Simulation summary

Task: estimate the r2SCAN result for the (001) surface of baddeleyite-type TiO2 in P21/c (4.9 Å film).
Answer: conduction band minimum below the vacuum level 4.64 eV
Measurements on TiO2 (rutile, P42/mnm) find an electron affinity of 3.9 eV (approximate).

Task: estimate the PBE result for Pd<sub>5</sub>PtGa<sub>2</sub> in I4/mmm, tetragonal (remark: doubtful).
Answer: electronic density of states near the Fermi level (within about 0.4 eV) 0.745 states/eV per atom

Q: What does PBE+D3 give for Al<sub>4</sub>P<sub>3</sub>As in R3m, rhombohedral?
A: The hole conductivity effective mass (directional harmonic mean) is 0.339 m₀.

Task: estimate the PET-OMat-S (machine-learned potential) result for WZ aluminum arsenide.
Answer: K<sub>0</sub> 67 GPa
In experiments on AlAs (zincblende, F-43m), the bulk modulus is 77 GPa.